Simulation summary

PET-OMat-S (machine-learned potential) gives the Sr-Li-Pd compound SrLi₂Pd in Cmcm a Hill-averaged shear modulus GH of 15.57 GPa, an E_Hill of 39.03 GPa, a polycrystalline Poisson's ratio ν (Hill average) of 0.254, a vL (polycrystal) of 3.615 km/s, a transverse sound velocity vt of the polycrystalline aggregate of 2.077 km/s and a θD from the mean sound velocity of 238.4 K. PET-MAD-S 1.6 (machine-learned potential) predicts that BeZn₃Se₂Te₂ in Pmm2 has a Hill-averaged shear modulus GH of 31.23 GPa, an E_Hill of 78.89 GPa, a polycrystalline Poisson's ratio ν (Hill average) of 0.263, a vL (polycrystal) of 4.267 km/s, a transverse sound velocity vt of the polycrystalline aggregate of 2.420 km/s and a θD from the mean sound velocity of 277.5 K. PET-OMAD-S (machine-learned potential) gives Cd₃SeTe₂ in C222 a Hill-averaged shear modulus GH of 17.95 GPa, an E_Hill of 48.00 GPa, a polycrystalline Poisson's ratio ν (Hill average) of 0.337, a vL (polycrystal) of 3.345 km/s, a transverse sound velocity vt of the polycrystalline aggregate of 1.660 km/s and a θD from the mean sound velocity of 181.5 K. PET-MAD-S 1.6 (machine-learned potential) gives the Zr-Zn-Bi compound Zr₆ZnBi₂ in P6̄2m a Hill-averaged shear modulus GH of 46.74 GPa, an E_Hill of 121.1 GPa, an elastic stiffness constant C11 of 164.9 GPa, an elastic stiffness constant C12 of 73.00 GPa, an elastic stiffness constant C13 of 72.03 GPa and an elastic stiffness constant C33 of 129.4 GPa. SevenNet-0 (machine-learned potential) predicts that the Fe-Co-Zn compound FeCo₂Zn in Fm3̄m has a Hill-averaged shear modulus GH of 51.20 GPa, an E_Hill of 138.9 GPa, an elastic stiffness constant C11 of 193.0 GPa, an elastic stiffness constant C12 of 146.3 GPa, an elastic stiffness constant C44 of 85.97 GPa and a polycrystalline Poisson's ratio ν (Hill average) of 0.357. MACE-MPA-0 (machine-learned potential) gives Ti₂Fe₂Co₂AlGa in P4̄m2 (at the lattice parameters of Ti₂Fe₂Ir₂AlGa) a Hill-averaged shear modulus GH of 73.73 GPa, an E_Hill of 178.2 GPa, an elastic stiffness constant C11 of 215.2 GPa, an elastic stiffness constant C12 of 22.95 GPa, an elastic stiffness constant C13 of 68.63 GPa and an elastic stiffness constant C33 of 165.7 GPa. r²SCAN gives MnFe2Al in P4/mmm (remark: doubtful) a Hill-averaged shear modulus GH of 45.63 GPa, an E_Hill of 124.4 GPa, an elastic stiffness constant C11 of 169.4 GPa, an elastic stiffness constant C12 of 167.5 GPa, an elastic stiffness constant C13 of 108.5 GPa and an elastic stiffness constant C33 of 259.4 GPa. MACE-MPA-0 (machine-learned potential) gives Cr2B3 in Cmcm a Hill-averaged shear modulus GH of 213.4 GPa, an E_Hill of 519.4 GPa, a polycrystalline Poisson's ratio ν (Hill average) of 0.217, a vL (polycrystal) of 10.07 km/s, a transverse sound velocity vt of the polycrystalline aggregate of 6.053 km/s and a θD from the mean sound velocity of 1006 K. MACE-MPA-0 (machine-learned potential) predicts that the barium rhodium bismuth oxide BaRhBiO₆ in P3̄1c has a Hill-averaged shear modulus GH of 20.00 GPa, an E_Hill of 54.58 GPa, a largest normal-mode wavenumber at the simulation cell's Brillouin-zone center of 551.1 cm-1, a ΔE vs. P312 order of 0.172 meV/atom, a polycrystalline Poisson's ratio ν (Hill average) of 0.364 and a vL (polycrystal) of 4.005 km/s. PET-OMat-S (machine-learned potential) predicts that Ba2Fe2O5 in P4/mmm (remark: not the ground state) has a Hill-averaged shear modulus GH of 52.21 GPa, an E_Hill of 135.4 GPa, an elastic stiffness constant C11 of 166.5 GPa, an elastic stiffness constant C12 of 127.5 GPa, an elastic stiffness constant C13 of 61.77 GPa and an elastic stiffness constant C33 of 173.6 GPa. SevenNet-0 (machine-learned potential) predicts that Li₂CdSiSe₄ in I4̄2m has a Hill-averaged shear modulus GH of 12.26 GPa, an E_Hill of 32.43 GPa, an elastic stiffness constant C11 of 45.92 GPa, an elastic stiffness constant C12 of 29.04 GPa, an elastic stiffness constant C13 of 23.37 GPa and an elastic stiffness constant C33 of 35.25 GPa. SevenNet-0+D3(BJ) (machine-learned potential) predicts that CdSiCl₆ in R3̄ has a Hill-averaged shear modulus GH of 13.21 GPa, an E_Hill of 34.44 GPa, an elastic stiffness constant C11 of 45.98 GPa, an elastic stiffness constant C12 of 19.88 GPa, an elastic stiffness constant C13 of 17.44 GPa and an elastic stiffness constant C33 of 62.75 GPa. MACE-MPA-0 (machine-learned potential) predicts that the Co-Ni-Mn compound CoNiMn₂ in P6̄m2 (at the lattice parameters of CoNiPt₂) has a Hill-averaged shear modulus GH of 34.26 GPa, an E_Hill of 83.37 GPa, an elastic stiffness constant C11 of 80.79 GPa, an elastic stiffness constant C12 of 16.58 GPa, an elastic stiffness constant C13 of 28.11 GPa and an elastic stiffness constant C33 of 162.1 GPa. r²SCAN gives the Pu-Tl compound PuTl₃ in Pm3̄m (remark: doubtful) a Hill-averaged shear modulus GH of 15.42 GPa, an E_Hill of 41.71 GPa, a polycrystalline Poisson's ratio ν (Hill average) of 0.353, a vL (polycrystal) of 2.274 km/s, a transverse sound velocity vt of the polycrystalline aggregate of 1.084 km/s and a θD from the mean sound velocity of 120.8 K. MACE-MPA-0 (machine-learned potential) gives Ag2HgSbTe4 in I-42m a Hill-averaged shear modulus GH of 5.52 GPa, an E_Hill of 15.71 GPa, an elastic stiffness constant C11 of 38.43 GPa, an elastic stiffness constant C12 of 32.43 GPa, an elastic stiffness constant C13 of 31.47 GPa and an elastic stiffness constant C33 of 40.36 GPa. r²SCAN gives BaCaPBr in R3̄m a Hill-averaged shear modulus GH of 11.89 GPa, an E_Hill of 30.53 GPa, an elastic stiffness constant C11 of 52.46 GPa, an elastic stiffness constant C12 of 28.84 GPa and an elastic stiffness constant C13 of 19.82 GPa.